Simulation summary

zinc-blende GaAs [F-43m], Cr on Ga's site, charge 0, spin 3/2, about C3v symmetry, nucleus: As with 3 Ga at 2.44 to 2.47 Å and 1 Cr at 2.46 Å, 2.46 Å from the atom with the most spin, mean of 3 alike
functional: HSE06
remark: the isotropic part lacks core polarization; in a test radical the isotropic part was over 25% off the all-electron value
isotropic hyperfine coupling to arsenic-75: -51.9 MHz
b(⁷⁵As) (anisotropic hf term, A∥ = a + 2b): -17.2 MHz